When Zr2Co2Zn [P4/mbm] is calculated with r²SCAN, the formation enthalpy is -0.23 eV/atom.
When the (113) surface of SmTiPt6 [P4/mmm] is calculated with r²SCAN, the WF is 4.46 eV.
We ran the study of adsorption in BEEF-vdW (on RPBE's structures) on the (001) face of Hf5Pt [P4/mmm] and found that its BEEF-vdW ensemble uncertainty in the O adsorption energy is 0.36 eV.
We ran DFT-LDA on YTa3N6 [P21/m] and found that its formation enthalpy is -1.50 eV/atom.